First-principles data

[DFT-HSE06] V₂GaC MAX phase, bismuth atom occupying a gallium lattice site (Bi_Ga), 1 in every 8 substituted: substitution energy = 2.16 eV
[SevenNet-l3i5 (machine-learned potential)] Sr₃MgO (space group #221), fluorine atom occupying an oxygen lattice site (F_O), 1 in every 8 substituted: substitution energy = -0.29 eV
[MS0] Ge3Si (space group Pmm2), In substituting for Ge (next to 4 Ge), 1 in 24 (remark: doubtful: it includes the strain energy of another functional's geometry): substitution energy = 0.95 eV
[DFT-PBEsol] ordered Mg₀.₄Cd₀.₆Se (space group #119), arsenic atom occupying a selenium lattice site (As_Se) (site 1 of 3), 1 in every 25 substituted: substitution energy = 2.23 eV
[DFT-PBEsol] La7In (space group Fm-3m), Pb substituting for In, 1 in 4: substitution energy = -0.22 eV
[DFT-PBEsol] Ta₅Mo (space group #12), hafnium atom occupying a tantalum lattice site (Hf_Ta) (site 3 of 3), 1 in every 20 substituted: substitution energy = 0.38 eV
[DFT-HSE06] tetragonal SrTiO₃, rhodium atom occupying a titanium lattice site (Rh_Ti), 1 in every 8 substituted (remark: doubtful: it includes the strain energy of another functional's geometry): substitution energy = 7.91 eV
[DFT-PBEsol] MnCo2Ge (space group Fm-3m), Ga substituting for Ge, 1 in 8: substitution energy = -0.02 eV
[DFT-PBEsol] CdZn3Te4 (space group P1), Hg substituting for Cd, 1 in 4: substitution energy = 0.48 eV
[DFT (LDA)] wolframite-type InVO₄, silver atom occupying an indium lattice site (Ag_In), 1 in every 4 substituted: substitution energy = 5.02 eV
[PET-OMat-S (machine-learned potential)] Mg₄La₂RhAg (space group #38), yttrium atom occupying a lanthanum lattice site (Y_La) (13-fold site), 1 in every 8 substituted: substitution energy = 0.08 eV
[DFT-r2SCAN] MgCu₄In (space group #216), gold atom occupying a copper lattice site (Au_Cu), 1 in every 16 substituted: substitution energy = -0.30 eV
[DFT-PBEsol] ordered Mg₀.₅Zn₀.₅S₀.₂₅Te₀.₇₅ (space group #6), phosphorus atom occupying a sulfur lattice site (P_S), 1 in every 4 substituted: substitution energy = 2.29 eV
[MACE-MPA-0 (machine-learned potential)] Ca6PdSb2 (space group P-62m), Bi substituting for Sb, 1 in 6: substitution energy = 0.42 eV
[DFT-r2SCAN] Hg5Zn2Se2Te5 (space group Cm), In substituting for Hg (site 5 of 5), 1 in 15 (remark: doubtful: it includes the strain energy of another functional's geometry): substitution energy = -0.18 eV
[BEEF-vdW] tau-MnAl (space group #123), iron atom occupying a manganese lattice site (Fe_Mn), 1 in every 16 substituted (remark: doubtful: it includes the strain energy of another functional's geometry): substitution energy = 0.20 eV